{"formula": "Q³ α-cristobalite SiO2(101) surface (4.9 SiOH nm⁻²)", "case": "band of the Si-O stretch of OH bonded to Si (the higher in wavenumber of 2 such; one mode per cell) at the reacting site before the step Hf-O-H* + SiMe3(NMe2) → Hf-O-SiMe3* + HNMe2 (earlier: HfCl4 binds at O-H and loses Cl as HCl, then H2O replaces the grafted group's Cl with OH, releasing HCl (three times)), 1.6 nm² cell", "xc": "rev-vdW-DF2", "remark": "not checked against measurements", "infrared intensity (per cell, field normal to the surface) [km/mol]": 70}